DFT results

| compound | case | functional | remark | quadrupole coupling C_Q of ¹⁷O [MHz] |
|---|---|---|---|---|
| amorphous oxide with a metal composition of In:Ga:Zn = 1:4:1 | O atom (bonded to 3 Ga; 2.80 Å from the defect) at an O vacancy holding two H (charge 0; as two H on metals; the missing O was bonded to 3 Ga and 1 Zn; nearest metals Ga at 1.7 Å, Ga at 2.0 Å, Ga at 2.4 Å, Zn at 2.7 Å and Ga at 3.5 Å) | LAK on r²SCAN geometries | such values missed their lab check; a learned potential made the glass | 2.96 |